{"formula": "triclinic RbSb₄F₁₃", "sg": "P1, No. 1", "xc": "r2SCAN+D3", "formation energy [eV/atom]": -2.55}
{"formula": "monoclinic Cr₂CsF₅", "sg": "C2/c, No. 15", "xc": "r2SCAN+U", "formation energy [eV/atom]": -2.80}
{"formula": "orpiment (diarsenic trisulfide)", "xc": "r²SCAN", "formation energy [eV/atom]": -0.17, "experiment": "formation enthalpy = -22.156 kcal/mol (orpiment, 298 K)"}
{"formula": "trigonal Ni₆Nb₂B₇", "sg": "P3̄, No. 147", "xc": "PBE", "formation energy [eV/atom]": -0.39}
{"formula": "CsMn2O3", "sg": "C2221", "xc": "r2SCAN+U", "formation energy [eV/atom]": -1.71}
{"formula": "FeF3", "sg": "P6322", "xc": "r2SCAN+U", "formation energy [eV/atom]": -2.62, "experiment": "FeF3 (R-3c): formation enthalpy = -1042 kJ/mol, or -2.7 eV/atom (298 K)"}
{"formula": "orthorhombic PbCdK₂", "sg": "Cmcm, No. 63", "xc": "r²SCAN", "formation energy [eV/atom]": -0.28}
{"formula": "tetragonal LiCsS", "sg": "P4/nmm, No. 129", "xc": "r2SCANh", "formation energy [eV/atom]": -1.40}
{"formula": "cubic Fe₄TiSc", "sg": "F4̄3m, No. 216", "xc": "r²SCAN", "formation energy [eV/atom]": -0.21}
{"formula": "ScTaO4", "sg": "P21", "xc": "r²SCAN", "formation energy [eV/atom]": -3.45}
{"formula": "monoclinic Co₃Sc₂Si₅", "sg": "C2/c, No. 15", "xc": "r²SCAN", "formation energy [eV/atom]": -0.68}
{"formula": "tetragonal As₄O₉F₂", "sg": "I4/m, No. 87", "xc": "r2SCAN+rVV10", "formation energy [eV/atom]": -1.41}
{"formula": "orthorhombic yttrium sesquisulfide", "sg": "Fddd, No. 70", "xc": "r2SCAN+rVV10", "formation energy [eV/atom]": -2.40, "experiment": "Y2S3 (P21/m): formation enthalpy = -1180 kJ/mol (298 K)"}
{"formula": "tetragonal Rh₂NpGe₂", "sg": "I4/mmm, No. 139", "xc": "PBE", "formation energy [eV/atom]": -0.55}
{"formula": "trigonal MgNa₂Te₂", "sg": "P3̄m1, No. 164", "xc": "r2SCAN+rVV10", "formation energy [eV/atom]": -0.97}
{"formula": "monoclinic HfCrScO₅", "sg": "Cc, No. 9", "xc": "PBE", "formation energy [eV/atom]": -2.96}